Simulation summary

Q: What does rev-vdW-DF2 give for the band of the torsion of OH bonded to Si (one mode per cell) at the reacting site after the step B-O-H* + HfCl4 → B-O-HfCl3* + HCl (earlier: BCl3 binds at O-H and loses Cl as HCl, then H2O replaces the grafted group's Cl with OH, releasing HCl (twice)) on hydroxylated (101) face of α-cristobalite SiO2 with 4.9 OH nm⁻² present as single silanols (1.6 nm² cell) (remark: such values missed their lab check in r2SCAN+rVV10; the product may have lower forms)?
A: The harmonic wavenumber is 756 cm-1.

Q: What does PBEsol give for the band of the bend of CH bonded to two C, Ir and Pt (mixed with the C-C stretch of CH bonded to two C, Ir and Pt; C-C stretch of C bonded to three C and Pt; the highest in wavenumber of 5 such; one mode per cell) at the reacting site after the step Pt(MeCp)Me3 → C9H15Pt* + H* (Pt(MeCp)Me3 dissociates at a C-H bond of the ring's methyl) on clean Ir(111) surface (1.0 nm² cell) (remark: such values missed their lab check in r2SCAN+rVV10; the product may have lower forms)?
A: The harmonic wavenumber is 1272 cm-1.

Q: What does r2SCAN+rVV10 give for the band of the O-H stretch of hydrogen-bonded OH bonded to Ga and In (one mode per cell) at the reacting site after the step O-MoO2Cl* + H2O → O-MoO2(OH)* + HCl (earlier: MoO2Cl2 binds at O-H and loses Cl as HCl) on amorphous InGaZnO4 with a surface OH density of 6.9 nm⁻² (1.2 nm² cell) (remark: such values missed their lab check in r2SCAN+rVV10; one small patch, and a learned potential made the glass; the product may have lower forms)?
A: The harmonic wavenumber is 3602 cm-1 and the harmonic wavenumber with D in place of H is 2624 cm-1.

Task: estimate the PBEsol result for the band of the antisymmetric stretch of H bonded to Mo and Si (mixed with the symmetric stretch of H bonded to Mo and Si; the lower in wavenumber of 2 such; one mode per cell) at the reacting site before the step SiH2Cl* → SiH2* + Cl* (earlier: SiH2Cl2 dissociates at its bond to Cl) on bare Mo(110) (1.1 nm² cell) (remark: such values missed their lab check in r2SCAN+rVV10).
Answer: harmonic wavenumber 970 cm-1

Q: What does PBEsol give for the band of the bend of OH bonded to Hf and two Zr (the lower in wavenumber of 2 such; one mode per cell) at the reacting site before the step O-HfCl3* + H2O → O-HfCl2(OH)* + HCl (earlier: HfCl4 binds at O-H and loses Cl as HCl) on hydroxylated monoclinic ZrO2(-111) (bridging OH density 4.5 nm⁻²) (1.3 nm² cell) (remark: such values missed their lab check in r2SCAN+rVV10)?
A: The harmonic wavenumber is 619 cm-1.

Q: What does r²SCAN give for Be on In's site next to P on In's site in zinc-blende InP (F-43m) (charge +1, Cs symmetry, local vibrational mode: the highest of 14 found about its light atoms) (remark: further local modes may be missing; the cell may be too small)?
A: The harmonic wavenumber is 509 cm-1 and the harmonic wavenumber (64-site cell, one k-point) is 504 cm-1.

Q: What does PBEsol give for the band of the N-C stretch of CH3 bonded to N (mixed with the N-C stretch of CH2 bonded to C and N; the higher in wavenumber of 2 such; one mode per cell) at the reacting site after the step Hf(NEtMe)4 → Hf(NEtMe)3* + NEtMe* on bare beta-Si3N4 (0001) (1.5 nm² cell) (remark: such values missed their lab check in r2SCAN+rVV10; the product may have lower forms)?
A: The harmonic wavenumber is 1016 cm-1.

Task: estimate the r2SCAN+rVV10 result for the band of the rock of BH2 bonded to two Si (one mode per cell) at the reacting site after the step BH3(g) → BH2* + H* (at neighbouring atoms of two dimers in one row (bare Si and bare Si)) on otherwise H-covered Si(001)-2×1 (2.4 nm² cell) (remark: the product may have lower forms).
Answer: harmonic wavenumber 595 cm-1 and harmonic wavenumber with D in place of H 485 cm-1

Q: What does r2SCAN+rVV10 give for the band of the O-H stretch of OH bonded to two Al (the lower in wavenumber of 2 such; one mode per cell) at the reacting site before the step Ru(chd)(CO)3 → Ru(chd)(CO)2* + CO (chd = 1,3-cyclohexadiene) on hydroxylated α-Al2O3(0001) with a bridging OH density of 15.3 nm⁻² (1.4 nm² cell) (remark: such values missed their lab check in r2SCAN+rVV10)?
A: The harmonic wavenumber is 3806 cm-1, the anharmonic wavenumber (Morse estimate) is 3619 cm-1 and the harmonic wavenumber with D in place of H is 2769 cm-1.

Task: estimate the HSE06 at r2SCAN's lattice result for a defect pair of a Be-for-Al substitution and a Si-for-Al substitution in AlN (aluminum nitride) (charge 0, C1 symmetry, local vibrational mode: the highest of 2, mostly of atoms other than the defect's Si and Be, in a phonon gap) (remark: its lab check passed, but had no case like this).
Answer: harmonic wavenumber 595 cm-1

Task: estimate the PBEsol result for a defect pair of a N substitutional and a Sn substitutional in Ge (germanium) (at the measured lattice, charge -1, Cs symmetry, local vibrational mode: the highest of 2) (remark: the structure may be metastable in r2SCAN).
Answer: harmonic wavenumber (64-site cell, one k-point) 607 cm-1

Q: What does r2SCAN+rVV10 give for a gain peak (mostly the O-H stretch of hydrogen-bonded OH bonded to two Hf; the 3rd highest in wavenumber of 3 such) in the infrared difference spectrum (after less before, reacting groups only, field normal to the surface, 20 cm-1 line width) of the step O-H* + TiCl4 → O-TiCl3* + HCl on hydroxylated monoclinic HfO2(-111) with terminal and bridging OH densities of 2.3 and 2.3 nm⁻² respectively (1.3 nm² cell) (remark: such values missed their lab check in r2SCAN+rVV10; the product may have lower forms)?
A: The harmonic wavenumber is 3071 cm-1.

Task: estimate the r²SCAN result for a defect pair of a Hf-for-Y substitution and a N-for-O substitution in cubic yttrium oxide (charge -1, C1 symmetry, local vibrational mode: the only one, mainly a stretch of Hf-N) (remark: its lab check passed, but had no case like this).
Answer: harmonic wavenumber 722 cm-1 and harmonic wavenumber (¹⁵N in place of ¹⁴N at the defect's N) 704 cm-1

Q: What does r2SCAN+rVV10 give for the band of the skeletal bend at Si bonded to three F and two Ru (mixed with the Ru-F stretch of F bonded to Ru and Si; the lower in wavenumber of 2 such; one mode per cell) at the reacting site before the step F* + SiF3* → SiF4 (earlier: SiF4 dissociates at its bond to F) on clean Ru(0001) surface (1.0 nm² cell) (remark: such values missed their lab check in r2SCAN+rVV10)?
A: The harmonic wavenumber is 308 cm-1.

Task: estimate the r²SCAN result for a defect pair of a Si-for-Ga substitution and a Zn-for-Ga substitution in GaN (gallium nitride) (charge 0, C1 symmetry, local vibrational mode: the 3rd highest of 8, mainly a stretch of N-Si) (remark: may lie within the host's longitudinal optical band).
Answer: harmonic wavenumber 769 cm-1, harmonic wavenumber (³⁰Si in place of ²⁸Si at the defect's Si) 767 cm-1 and harmonic wavenumber (¹⁵N in place of ¹⁴N at an N 1.78 Å from the defect's Si) 755 cm-1

Q: What does RPBE at r2SCAN's lattice give for a defect pair of a C-for-As substitution and an As vacancy in AlAs (aluminum arsenide) (charge +2, Cs symmetry, local vibrational mode: the highest of 8, mainly a stretch of Al-C) (remark: the structure may be metastable in r2SCAN)?
A: The harmonic wavenumber (64-site cell, one k-point) is 706 cm-1.

Q: What does RPBE at r2SCAN's lattice give for a defect pair of a N-for-As substitution and a Se-for-As substitution in GaAs (gallium arsenide) (charge +1, Cs symmetry, local vibrational mode: the highest of 3)?
A: The harmonic wavenumber (64-site cell, one k-point) is 463 cm-1.

Task: estimate the RPBE at r2SCAN's lattice result for Al on La's site next to Si on La's site in hexagonal La2O3 (P-3m1) (charge -1, C1 symmetry, local vibrational mode: the 2nd highest of 7, mainly a stretch of O-Si) (remark: its lab check passed, but had no case like this; the structure may be metastable in r2SCAN).
Answer: harmonic wavenumber 672 cm-1

Task: estimate the HSE06 at r2SCAN's lattice result for a defect pair of a B-for-Ge substitution and a Si vacancy in zinc blende Si0.5Ge0.5 (an ordered alloy, charge -1, C3v symmetry, local vibrational mode: the 3rd highest of 3, 2-fold degenerate, in a phonon gap) (remark: its lab check passed, but had no case like this; the ground state's spin is unsure; another spin is lower in r2SCAN).
Answer: harmonic wavenumber (64-site cell, one k-point) 275 cm-1

Task: estimate the PBEsol at r2SCAN's lattice result for a defect pair of a N-for-O substitution and a Na-for-Zn substitution in ZnO (zinc oxide) (charge -1, C3v symmetry, local vibrational mode: the highest of 2, 2-fold degenerate) (remark: its lab check passed, but had no case like this).
Answer: harmonic wavenumber 617 cm-1

Task: estimate the RPBE at r2SCAN's lattice result for P on Si's site in Si2N2O (Cmc21) (charge -1, C1 symmetry, local vibrational mode: the only one, mostly of atoms other than the defect's P, in a phonon gap) (remark: its lab check passed, but had no case like this).
Answer: harmonic wavenumber 803 cm-1

Q: What does r²SCAN give for a defect pair of a B-for-Si substitution and C on the Si site in 3C-silicon carbide (F-43m) (3C polytype, charge +1, Cs symmetry, local vibrational mode: the 2nd highest of 6, mostly of atoms other than the defect's C and B, in a phonon gap) (remark: its lab check passed, but had no case like this; the structure may be metastable in r2SCAN)?
A: The harmonic wavenumber is 708 cm-1 and the harmonic wavenumber (¹³C in place of ¹²C at the defect's C) is 707 cm-1.

Q: What does r2SCAN+rVV10 give for the band of the C-H stretch of CH bonded to two C and Co (5 modes per cell) at the reacting site after the step CoCp(CO)2 → Co(C5H5)(CO)* + CO* on clean Rh(111) surface (1.0 nm² cell) (remark: such values missed their lab check in r2SCAN+rVV10; the product may have lower forms)?
A: The harmonic wavenumber (intensity-weighted mean) is 3225 cm-1, the anharmonic wavenumber (Morse estimate) is 3099 cm-1 and the harmonic wavenumber with D in place of H is 2393 cm-1.

Q: What does HSE06 at r2SCAN's lattice give for a defect pair of an Al-for-Sc substitution and H in an interstitial position in bixbyite scandium oxide (charge +1, C1 symmetry, local vibrational mode: the highest of 3, mainly a stretch of O-H) (remark: rough, as the stretch pulls hard on its neighbours)?
A: The harmonic wavenumber is 3320 cm-1.